First-principles data

We ran r²SCAN+rVV10 on the etch step (*O)3Si(CH3) + HF(g) + NH3(g) → (*O)3SiF + CH4(g) + NH3(g) (HF replacing CH3, with NH3 as the proton's relay) on amorphous SiO2 surface bearing 4.1 Si-CH3 groups per square nanometer (scission of the 1.85 Å bond at the Si with starting bonds Si-O 1.62, 1.64, 1.67 Å and Si-C 1.85 Å, in-plane cell area 1.45 nm²) (remark: this method missed its lab check on barriers; a lower path may exist; may include the release of crowding strain; one patch of a glass that a learned potential made; one site of one small amorphous model) and found that its ΔE‡ relative to the adsorbed reactants is 2.10 eV, its ETS (relative to separated reactants) is 0.96 eV and its backward activation energy Ea,b (adsorbed products as reference) is 3.09 eV.
We ran HSE06-D3(BJ)//r²SCAN+rVV10 on the reaction GeH2(g) + Cl* → GeH2Cl* (insertion in a surface bond) at a surface Si atom that is rebonded to a step on stepped Cl-covered Si(001)-(2×1) with SB steps of the rebonded type (A = 4.73 nm² per surface cell) (remark: not checked against measurements) and found that its forward reaction barrier from the adsorbed state is 1.26 eV, its TS energy vs. separated reactants is -0.14 eV and its backward reaction barrier is 1.93 eV.
We ran HSE06-D3(BJ)//r²SCAN+rVV10 with a ωB97M-V cluster correction on the etch step Cl2(g) → Cl (held as an anion, near the surface but with no covalent bond to it) + Cl (on the site's own Ge and its neighbour Si), with the surface's Ge-Si (the named bond) parted (the first reaction of Cl2 near the Ge-Si dimer bond of (*Si)2(*SiCl)GeCl) on (100)-(2×1) Si0.5Ge0.5 with one Cl on each dimer atom (four-coordinate silicon site, initial bond distances 2.04 Å to chlorine and 2.38, 2.39 and 2.46 Å to germanium, 1.22 nm² cell) (remark: r2SCAN+rVV10 missed its lab check on barriers; another bond may react more easily; one random arrangement of the alloy) and found that its intrinsic barrier from the adsorbed state is 0.90 eV, its ETS relative to the separated reactants is 0.73 eV, its backward reaction barrier is 0.50 eV and its overall activation energy, taken as the largest climb from any state to a later one is 0.90 eV.
When the reaction C4H12NOSi* + H* → C4H13NOSi at a full inhibitor layer of bis(dimethylamino)dimethylsilane (bound by SiMe2(NMe2)2 + H* → SiC4H12N* + C2H7N; 2.0 per nm²) on β-Si3N4(0001) with 6.0 OH and 6.0 NH per nm² (1.50 nm² cell) is calculated with r²SCAN+rVV10 (remark: this method missed its lab check on layers' densities and losses; the products lie above the transition state; the slab has a lower form), the Ea is 2.65 eV.
We ran r²SCAN+rVV10 on the reaction Si-C + H2O → Si-OH + H-C of one molecule with one Si-C bond in amorphous hydrogenated silicon carbide (a-SiC:H) containing 42 at.% hydrogen (Si40C44H60 model) (for the bond with the lowest-lying transition state identified) (remark: barely checked against measurements; the glass is a bond-switching model; probably about 0.2 eV too low, to judge by coupled cluster on molecules) and found that its ΔE‡ relative to the molecule's lowest minimum beside the bond is 0.96 eV.
We ran optB88-vdW//r²SCAN+rVV10 on the reaction benzotriazole → C6H5N3* (with its ring open) on bare tungsten(110) (A = 1.13 nm² per cell) (remark: r2SCAN+rVV10 missed its lab check on barriers) and found that its transition-state energy relative to the adsorbed state is 0.05 eV and its apparent activation energy relative to the separated reactants is -3.37 eV.
When the reaction Si2H6(g) → Si2H5* + H* (dissociative adsorption) at the two atoms of one dimer (bare Ge and bare Ge) on otherwise Cl-covered Ge(001)-2×1 (2.56 nm² cell) is calculated with rev-vdW-DF2//r²SCAN+rVV10 (remark: r2SCAN+rVV10 missed its lab check on barriers), the forward reaction barrier from the adsorbed state is 0.87 eV, the TS energy vs. separated reactants is 0.01 eV, the backward reaction barrier is 1.40 eV and the overall reaction barrier, maximum energy rise from any state to a subsequent state is 0.87 eV.